At the r2SCAN+rVV10 with HSE06 band edges level, BaZnO2(01-12) (P3121) deposited on PbS(100) (Fm-3m) shows an Ev(BaZnO2) - Ev(PbS) of -1.75 eV. At the r2SCAN meta-GGA level, the W/a-HfSiO4 interface (remark: a learned potential made the glass) shows a work function of the separated electrode of 4.211 eV and an unrelaxed work of separation of 1.944 J/m^2.